Calculations on the Si–Sn pair (neutral atoms, isolated) (lowest electronic state found, head-on collision, vs. center-of-mass energy) with scalar-relativistic CCSD(T) (remark: not checked against measurements) yield a r_min(E = 1000 eV) of 0.549 angstrom and a r_min(E = 3000 eV) of 0.3714 angstrom.
Calculations on an isolated pair of neutral Ti and Ga atoms (lowest electronic state found, head-on collision, by centre-of-mass energy) with scalar-relativistic MP2 (remark: not checked against measurements) yield a r_min(E = 1000 eV) of 0.525 angstrom and a r_min(E = 3000 eV) of 0.3643 angstrom.
With scalar-relativistic CCSD(T), we obtain for the P–Cs pair (neutral atoms, isolated) (lowest electronic state found, head-on collision, vs. center-of-mass energy) (remark: not checked against measurements) a r_min(E = 1 eV) of 2.237 angstrom, a r_min(E = 3 eV) of 1.997 angstrom, a r_min(E = 10 eV) of 1.714 angstrom, a r_min(E = 30 eV) of 1.447 angstrom, a r_min(E = 100 eV) of 1.134 angstrom and a r_min(E = 300 eV) of 0.836 angstrom.
With scalar-relativistic MP2, we obtain for an isolated pair of neutral Ba and Os atoms (lowest electronic state found, head-on collision, by centre-of-mass energy) (remark: not checked against measurements; less sure, as one determinant describes the pair poorly) a r_min(E = 300 eV) of 1.020 angstrom.